DFT results

r²SCAN on HSE06 geometries gives Si_B-Va_N in h-boron nitride [P6₃/mmc] (at the measured lattice, charge -1, spin 1/2, about C2 symmetry, nucleus: B with 2 N at 1.43 to 1.48 Å and 1 Si at 1.96 Å, 1.96 Å from the atom with the most spin, mean of 2 alike) (remark: in a test radical the isotropic part was over 25% off the all-electron value) a ¹¹B Fermi contact term A_iso of 38.6 MHz and a b(¹¹B) (A∥ = a + 2b) of 13.4 MHz.